Task: estimate the PBE result for Hf₃TiCN₃(110) surface (space group P4mm) (9.0 Å thin film).
Answer: surface energy σ 1.44 J/m^2

Q: What does PBE give for the (010) surface plane of tungsten molybdenum silicide WMoSi₄ (space group Cmmm) (11.8 Å thin film)?
A: The surface energy σ is 2.41 J/m^2.

Q: What does PBE give for the (112̄0) surface plane of cadmium nickel selenide CdNiSe₂ (space group R3m) (8.2 Å thin film)?
A: The surface energy σ is 0.23 J/m^2.

Task: estimate the LDA result for the (100) surface of In2GaAs3 (space group I-4m2) (8.4 Å film) (remark: doubtful: it includes the strain energy of another functional's geometry).
Answer: surface energy σ 0.66 J/m^2

Task: estimate the PBE result for the (112̄0) surface plane of gold iron selenide AuFeSe₂ (space group R3m) (6.2 Å thin film) (remark: doubtful: the cells may differ in a second way, such as a distortion that only some of them made, so their differences needn't come from the stated change).
Answer: surface energy σ 0.11 J/m^2

Task: estimate the r2SCAN+SOC result for C11b WSi₂(110) surface (11.3 Å thin film) (remark: doubtful: it includes the strain energy of another functional's geometry).
Answer: surface energy σ 2.39 J/m^2

Q: What does LDA give for the (001) surface of Ta4InTe4Se4 (space group F-43m) (16.8 Å film) (remark: doubtful: it includes the strain energy of another functional's geometry)?
A: The surface energy σ is 0.37 J/m^2.

Q: What does MACE-MPA-0 (machine-learned potential) give for intermetallic Nb₂W₃Mo₂(100) surface (space group C2/m) (9.9 Å thin film)?
A: The surface energy σ is 2.94 J/m^2.

Task: estimate the LDA result for the (100) surface of ScZr3Si4 (space group Imm2) (7.6 Å film) (remark: doubtful: it includes the strain energy of another functional's geometry).
Answer: surface energy σ 2.57 J/m^2

Q: What does MACE-MPA-0 (machine-learned potential) give for the (001) surface plane of low cristobalite (SiO₂) (7.1 Å thin film)?
A: The surface energy σ is 1.91 J/m^2.
In the lab, SiO2 (amorphous) shows a mean surface energy of 0.259 J/m² (296 K, heat of solution).

Q: What does EAM (force field) give for intermetallic Ag₂CuAl(100) surface (space group I4̄m2) (7.7 Å thin film)?
A: The surface energy σ is 1.14 J/m^2.

Task: estimate the MACE-MPA-0 (machine-learned potential) result for the (10-10) surface of HfTi2N3 (space group P-3m1) (5.3 Å film).
Answer: surface energy σ 2.60 J/m^2

Task: estimate the MACE-MPA-0 (machine-learned potential) result for the (010) surface of NiSb2 (space group Pnnm) (9.4 Å film).
Answer: surface energy σ 0.60 J/m^2

Task: estimate the revTPSS result for rocksalt MgO(110) surface (7.5 Å thin film).
Answer: surface energy σ 2.39 J/m^2
Experiment gives MgO (Fm-3m) a surface energy of 1.2 J/m² (experimental).

Task: estimate the PBEsol result for intermetallic ZrTiSn₂(100) surface (space group Pmn2₁) (6.3 Å thin film).
Answer: surface energy σ 1.32 J/m^2

Q: What does LDA give for the (010) surface plane of cadmium mercury zinc telluride CdHgZnTe₃ (space group Imm2) (9.2 Å thin film) (remark: doubtful: it includes the strain energy of another functional's geometry)?
A: The surface energy σ is 0.32 J/m^2.